Formula, Symmetry, System, Functional, Remark, Result
La2NP, R-3m, "Ca substituting for La, 1 in 14", DFT-LDA, -, density of electronic states g(E) within roughly 0.4 eV on either side of the Fermi level 0.246 states/eV per atom
TiCoSi, Pnma, "(010)-oriented surface, 3.7-Å-thick slab", DFT (PBEsol), -, mean NN distance 2.326 Å; extent of the slab's atomic coordinates along the surface normal 2.034 Å; closest atom–atom distance 2.311 Å
HfTaZr2Fe8, P3m1, -, DFT (PBEsol), -, mass density 10.24 g cm⁻³; mean NN distance 2.545 Å; unit-cell edge length a 4.836 Å; c-axis length 7.915 Å; average bond length from Hf to its 16 closest atoms 2.876 Å; average bond length from Ta to its 16 closest atoms 2.857 Å
rocksalt gadolinium monosulfide, -, -, PBE+D4+U, not the ground state, theoretical bandgap energy 0.00 eV
L10 MnGa, P4/mmm, "(110) surface, 5.8 Å film", AM05, -, density of electronic states g(E) within roughly 0.2 eV on either side of the Fermi level 0.889 states/eV per atom; spin polarization near EF -29.30 %; largest local magnetic moment (spin contribution) 3.312 μ_B
Al3PAs2, I-4m2, "(100) surface, 6.0 Å film", r2SCAN meta-GGA, -, electron affinity 5.02 eV
BGaAlP₃, Imm2, "(010)-oriented surface, 7.2-Å-thick slab", DFT (PBEsol), -, surface energy per unit area 0.96 J m-2
SrMn₂O₄, C2/c, -, HSEsol, -, theoretical largest gap near EF 3.756 eV; theoretical energy gap between occupied and unoccupied states 3.756 eV; largest local magnetic moment (spin contribution) 3.217 μ_B